formula	system	functional	remark	result
non-crystalline InGaZnO₄	Zn atom (neighbours O at 1.94, 1.97 and 2.06 Å; nearest metal Zn at 3.19 Å; 1.72 Å from the defect) at an O vacancy (charge +2; the missing O was bonded to 3 In and 1 Zn; nearest metals Zn at 1.7 Å, In at 2.2 Å, In at 2.3 Å, Ga at 3.1 Å and Ga at 3.3 Å)	HSE06 on r2SCAN geometries	such values missed their lab check; a learned potential made the glass; includes a lasting rearrangement of the glass	quadrupole coupling C_Q of ⁶⁷Zn 40.4 MHz; field-gradient asymmetry η 0.62
non-crystalline Ga-Zn oxide of metal composition Ga:Zn = 1:5	Zn atom (bonded to 3 O and 1 H; to 4 O without the defect; 1.74 Å from the defect) at an O vacancy holding one H (charge +1; as H on metal; the missing O was bonded to 1 Ga and 3 Zn; nearest metals Zn at 1.5 Å, Zn at 2.1 Å, Zn at 2.1 Å, Ga at 2.4 Å and Zn at 3.4 Å)	LAK on r2SCAN geometries	such values missed their lab check; a learned potential made the glass	quadrupole coupling C_Q of ⁶⁷Zn 16.1 MHz
a-InGaZnO (In:Ga:Zn = 1:1:4)	Zn atom (bonded to 4 O; 3.29 Å from the defect) at interstitial H (charge -1; as a hydroxyl; nearest metals Ga at 2.4 Å, Zn at 2.5 Å, Zn at 2.6 Å, Ga at 2.8 Å and Ga at 3.0 Å)	r2SCAN	such values missed their lab check; a learned potential made the glass; it may ionize in a larger cell; metals trap two of the electrons, and in HSE06 such forms are almost never as stable as charge +1	quadrupole coupling C_Q of ⁶⁷Zn 13.9 MHz; field-gradient asymmetry η 0.74
non-crystalline In-Zn oxide of metal composition In:Zn = 1:5	Zn atom (bonded to 4 O; 2.90 Å from the defect) at interstitial H (charge +1; as a hydroxyl; nearest metals Zn at 2.5 Å, Zn at 2.5 Å, Zn at 2.5 Å, Zn at 2.6 Å and Zn at 2.7 Å)	LAK on r2SCAN geometries	such values missed their lab check; a learned potential made the glass; the sign means little, as η is near 1	quadrupole coupling C_Q of ⁶⁷Zn -18.0 MHz
a-InGaZnO (In:Ga:Zn = 4:1:1)	Zn atom (neighbours O at 1.92, 1.97, 2.03 and 2.44 Å; nearest metal Zn at 2.84 Å; 3.95 Å from the defect) at an O vacancy (charge +2; the missing O was bonded to 3 In and 1 Ga; nearest metals Ga at 1.6 Å, In at 2.1 Å, In at 2.5 Å, In at 2.8 Å and In at 3.3 Å)	r2SCAN	such values missed their lab check; a learned potential made the glass	quadrupole coupling C_Q of ⁶⁷Zn 36.7 MHz; field-gradient asymmetry η 0.19
amorphous In-Ga-Zn oxide (In:Ga:Zn = 2:1:2)	Zn atom (bonded to 4 O at 1.90 to 2.33 Å), defect-free, quenched sample 4	r2SCAN	such values missed their lab check; a learned potential made the glass	quadrupole coupling C_Q of ⁶⁷Zn 30.3 MHz; field-gradient asymmetry η 0.30
a-InGaZnO (In:Ga:Zn = 3:1:2)	Zn atom (bonded to 4 O at 1.87 to 2.05 Å), quenched, defect-free, sample ID 5	r2SCAN	such values missed their lab check; a learned potential made the glass	quadrupole coupling C_Q of ⁶⁷Zn -27.6 MHz; field-gradient asymmetry η 0.37
a-InGaZnO (In:Ga:Zn = 1:1:2)	Zn atom (neighbours O at 1.89, 1.94, 2.03 and 2.22 Å; nearest metal Ga at 3.22 Å; 2.47 Å from the defect) at interstitial H (charge +1; as a hydroxyl; nearest metals In at 2.5 Å, Zn at 2.5 Å, Zn at 2.5 Å, Ga at 2.9 Å and In at 3.2 Å)	LAK on r2SCAN geometries	such values missed their lab check; a learned potential made the glass	quadrupole coupling C_Q of ⁶⁷Zn 29.8 MHz; field-gradient asymmetry η 0.36
amorphous Ga-Zn oxide (Ga:Zn = 1:1)	Zn atom (bonded to 4 O at 1.97 to 2.03 Å), defect-free, quenched sample 2	r2SCAN with semicore states	such values missed their lab check; a learned potential made the glass	quadrupole coupling C_Q of ⁶⁷Zn 11.0 MHz
a-InGaZnO (In:Ga:Zn = 1:3:6)	Zn atom (bonded to 4 O at 1.95 to 2.07 Å), quenched, defect-free, sample ID 3	LAK on r2SCAN geometries	such values missed their lab check; a learned potential made the glass	quadrupole coupling C_Q of ⁶⁷Zn 28.5 MHz
a-InGaZnO (In:Ga:Zn = 1:3:2)	Zn atom (bonded to 4 O; 2.67 Å from the defect) at interstitial H (charge +1; as a hydroxyl; nearest metals Zn at 2.4 Å, In at 2.4 Å, Zn at 2.5 Å, Zn at 2.7 Å and Zn at 2.7 Å)	LAK on r2SCAN geometries	such values missed their lab check; a learned potential made the glass	quadrupole coupling C_Q of ⁶⁷Zn -20.6 MHz
amorphous In-Ga-Zn oxide (In:Ga:Zn = 5:1:6)	Zn atom (bonded to 4 O; 3.47 Å from the defect) at an O vacancy (charge 0; the missing O was bonded to 1 In, 1 Ga and 2 Zn; nearest metals Ga at 1.5 Å, In at 2.0 Å, Zn at 2.1 Å, Zn at 2.8 Å and Zn at 2.9 Å)	r2SCAN	such values missed their lab check; a learned potential made the glass	quadrupole coupling C_Q of ⁶⁷Zn -16.1 MHz; field-gradient asymmetry η 0.71
a-InGaZnO (In:Ga:Zn = 2:1:3)	Zn atom (bonded to 4 O; to 5 O without the defect; 3.79 Å from the defect) at an O vacancy holding one H (charge -1; as H on metal; the missing O was bonded to 2 In and 1 Zn; nearest metals Zn at 1.8 Å, In at 2.1 Å, In at 2.3 Å, In at 3.3 Å and In at 3.4 Å)	r2SCAN	such values missed their lab check; a learned potential made the glass; metals trap two of the electrons, and in HSE06 such forms are almost never as stable as charge +1; includes a lasting rearrangement of the glass	quadrupole coupling C_Q of ⁶⁷Zn -24.3 MHz; field-gradient asymmetry η 0.26
amorphous In-Zn oxide (In:Zn = 1:3)	Zn atom (bonded to 4 O at 1.87 to 2.05 Å), defect-free, quenched sample 3	LAK on r2SCAN geometries	such values missed their lab check; a learned potential made the glass	quadrupole coupling C_Q of ⁶⁷Zn -27.4 MHz
a-InGaZnO (In:Ga:Zn = 4:2:3)	Zn atom (bonded to 5 O at 1.94 to 2.42 Å), quenched, defect-free, sample ID 2	r2SCAN with semicore states	such values missed their lab check; a learned potential made the glass; the sign means little, as η is near 1	quadrupole coupling C_Q of ⁶⁷Zn -17.6 MHz
amorphous In-Ga-Zn oxide (In:Ga:Zn = 5:1:3)	Zn atom (bonded to 4 O at 1.94 to 2.04 Å), defect-free, quenched sample 2	r2SCAN with semicore states	such values missed their lab check; a learned potential made the glass	quadrupole coupling C_Q of ⁶⁷Zn 18.5 MHz